First-principles data

AuGa [Pnma], r2SCAN structure, axes b < a < c / DFT (PBEsol) / (ρ₀λ)_a, constant mean free path 9.46 ×10⁻¹⁶ Ω m² / ρλ along the b axis at constant λ 14.9 ×10⁻¹⁶ Ω m² / resistivity–mean free path product for transport along c, constant-λ approximation 18.3 ×10⁻¹⁶ Ω m² / resistivity scaling figure of merit ρλ (constant-λ approximation, from orientation-averaged σ) 13.2 ×10⁻¹⁶ Ω m²
clean copper (111) surface, reaction RuCp2 → C10H9Ru* + H* (by C-H scission; RuCp2 = bis(cyclopentadienyl)ruthenium) at a full inhibitor layer of butylphosphonic acid (bound by BuPO3H2 → PC4H10O3* + ½ H2; 5.4 per nm²), less one molecule per cell,, 1.48 nm² cell / optB88-vdW//r2SCAN+rVV10 (remark: not checked against measurements; the inhibitors move aside, over an unknown barrier; the reference layer relaxed to a lower form) / reaction energy from the separated reactants to the adsorbed products 2.89 eV
layered hexagonal (held flat) Al0.67Sc0.33N with Mg on 4.17% of the cation sites and O on 4.17% of the anion sites, stress-free, one quasi-random Al30Sc16Mg2N46O2 cell / r2SCAN meta-GGA (remark: not checked against measurements) / lattice parameter a 3.437 angstrom / unit-cell parameter c 4.310 angstrom
gaseous In(CH3)3 / r2SCAN+rVV10 / dimerization energy per dimer, negative if bound -0.51 eV
two-atom system of uncharged Mn and Ru in free space, lowest electronic state found, relative to the separate atoms / scalar-relativistic LDA (remark: not checked against measurements) / pair potential V(r) at r = 0.25 Å 11140.9 eV / pair potential V(r) at r = 0.3 Å 7216.6 eV / pair potential V(r) at r = 0.35 Å 4827.7 eV / pair potential V(r) at r = 0.4 Å 3362.9 eV / pair potential V(r) at r = 0.45 Å 2402.6 eV / pair potential V(r) at r = 0.5 Å 1759.0 eV
T-phase (P42/nmc) ZrO2 (100) film with 8 layers of metal ions and vacuum on both sides, indexed on a 3.6 × 3.6 × 5.2 Å cell, with 1 × (O replaced by NH) on each face per 37 Å² cell / one-shot HSE06 on r2SCAN+rVV10 orbitals and geometries (remark: not checked against measurements; it may have no barrier to the lower form; sensitive to the arrangement of H; only metastable; the k-mesh can miss a band edge) / χ (bulk CBM, two-surface average) 1.48 eV
Ru(0001), with a full layer of H in fcc hollows versus amorphous SiO2 with 4.1 OH per nm², initial uptake of HfCl4 with no inhibitor, precursor at 10 Pa / transition-state theory on optB88-vdW//r2SCAN+rVV10 (no better than guessing on published processes) (remark: r2SCAN+rVV10 missed its lab check on sticking probabilities; first steps on ideal surfaces, not a film's selectivity; one patch of a glass that a learned potential made; the limits are for a further step that takes 1 s or no time; the slab has a lower form; this approach missed its lab check on selectivity) / lower limit of log10 of the uptake rate on H-covered Ru over that on SiO2 (150 °C) -17.9 / lower limit of log10 of the uptake rate on H-covered Ru over that on SiO2 (250 °C) -17.7 / lower limit of log10 of the uptake rate on H-covered Ru over that on SiO2 (350 °C) -17.5 / upper limit of log10 of the uptake rate on H-covered Ru over that on SiO2 (150 °C) -12.7 / upper limit of log10 of the uptake rate on H-covered Ru over that on SiO2 (250 °C) -11.1 / upper limit of log10 of the uptake rate on H-covered Ru over that on SiO2 (350 °C) -10.0
a-InGaZnO4, O atom (bonded to 1 In, 1 Ga and 3 Zn; 3.21 Å from the defect) at an O vacancy holding two H (charge +2; as one H on metal and a hydroxyl; the missing O was bonded to 1 Ga and 3 Zn; nearest metals Zn at 1.8 Å, Zn at 1.9 Å, Zn at 2.7 Å, Ga at 3.1 Å and In at 3.4 Å) / LAK on r2SCAN geometries (remark: such values missed their lab check; a learned potential made the glass) / nuclear quadrupole coupling constant C_Q of ¹⁷O -2.73 MHz
gas-phase reaction between MoOF4 and SiCl2 yielding the insertion product MoO(SiCl2F)F3 / ωB97X-D3(BJ) / ΔS of reaction at 1 bar and 298 K -153.4 J/(mol K) / change in zero-point energy on reaction 5.8 kJ mol⁻¹
bare RuAl(110) surface, B atom (bonded to 3 F, and to 2 Ru of the surface) of intact adsorbed BF3, coverage 1.00 per nm² / RPBE ΔSCF on r2SCAN+rVV10 geometries (remark: its lab check passed, but had no case like this) / BE(B 1s) relative to the Fermi edge with single-line experimental calibration 192.97 eV
layered hexagonal phase of Al0.67Sc0.33N with silicon on 6.25% of the cation sites and a compensating cation-vacancy concentration of 2.08% of those sites, constrained to stay flat, stress-free, one quasi-random Al28Sc16Si3N48 cell / DFT (PBEsol) (remark: not checked against measurements) / lattice parameter a 3.418 angstrom / unit-cell parameter c 4.283 angstrom
corundum (alumina), In-for-Al substitution, charge 0, atom: Al with 6 O at 1.86 to 1.96 Å, 3.7 Å from the defect / r2SCAN ΔSCF (remark: such values missed their lab check, which had only other elements) / Al 2p XPS chemical shift relative to the defect-free host 0.06 eV / initial-state component of the aluminum 2p XPS chemical shift, referenced to the defect-free host 0.07 eV / screening contribution to the Al 2p binding-energy shift with respect to the pristine crystal -0.01 eV